Simulation summary

Ba6N3I2Cl in P-3m1, No. 164; r2SCAN+rVV10; n-type DOS effective mass 1.4 m_0; NC (300 K) 4.3e+19 per cm³; energy of the next conduction band above the lowest one 0.08 eV; effective mass (holes) 2.3 m_0; density of states effective mass of holes 4.9 m_0; effective density of states at the valence band edge at room temperature 2.7e+20 per cm³
K3Co2O4 in C2/c; r2SCAN+U; n-type DOS effective mass 3.7 m_0; NC (300 K) 1.8e+20 per cm³; separation between the lowest conduction band and the next one of the same spin 0.17 eV; energy of the opposite-spin conduction band minimum above the CBM 0.06 eV; effective mass (holes) 4.8 m_0; density of states effective mass of holes 4.9 m_0